Calculated properties

- Ni2As (Fm-3m): r2SCAN+rVV10 formation energy from the elements -0.21 eV/atom
- SrCa2TeO6 (R-3, No. 148), neutral strontium on the calcium site, periodic cell with 40 atoms: HSE06 calculated maximum bandgap in the neighbourhood of the Fermi energy 5.200 eV, calculated E_gap (HOMO-LUMO) 5.200 eV
- Ga2S2Te, As substituting for Te in a sheet, 1 in 12: HSE06 (remark: doubtful) work function 5.31 eV
- IrO2 (Pa-3), As substituting for O, 1 in 16: r2SCAN+D3(BJ)-ATM substitution energy E_sub 3.55 eV